First-principles data

Calculations on CsBr (space group #194) with r2SCAN yield a one-third of the trace of the high-frequency dielectric tensor of 2.464, a directionally averaged long-wavelength refractive index of 1.570 and a linear birefringence (e-ray index minus o-ray index) of 0.030. In experiments on CsBr (Pm-3m), the electronic permittivity is 2.83 (low temperature) and the refractive index is 1.709 (single crystal, at 500 nm, 298 K).
With PBEsol, we obtain for Ti₂MoAu (space group #40) an enthalpy of formation of -0.30 eV atom⁻¹.
Calculations on Cu₃AsS₄ (space group #31) ((100)-plane biaxial strain: +0.5%) with MACE-MPA-0 (machine-learned potential) yield a lowest ω_opt(Γ) (< 0 if imaginary) of 58.30 1/cm.
Calculations on V₂Pt₃ (space group #139) with AM05 yield a calculated VBM–CBM gap of 0.00 eV.
With PBEsol, we obtain for RhAg (space group #164) a DOS near EF (about ±0.2 eV) of 1.097 states/eV per atom, an average Fermi velocity of 3.406 10⁵ m/s, a Drude plasma energy ħω_p averaged over directions of 5.782 eV, an intraband plasma frequency ωp (E ∥ ab) of 6.119 eV, a Drude plasma energy ħω_p along the c axis of 5.040 eV and a directionally averaged resistivity–mean free path product of 8.071 10⁻¹⁶ Ω m².
With rev-vdW-DF2, we obtain for AuPd2Zn (space group I4/mmm) a DOS near EF (about ±0.2 eV) of 0.289 states/eV per atom and an average Fermi velocity of 8.162 10⁵ m/s.
With PBEsol+SOC, we obtain for Pt₂RhCu₃ (space group #123) a DOS near EF (about ±0.2 eV) of 1.240 states/eV per atom, a largest single-site spin moment (m_max) of 0.510 μ_B and a maximum on-site orbital magnetic moment (absolute value) of 0.049 μ_B.
Calculations on Al₃P₂As (space group #44) ((001)-plane biaxial strain: -0.8%) with PBEsol (remark: without LO-TO splitting) yield a highest phonon wavenumber at q = 0 (without LO–TO splitting) of 436 1/cm.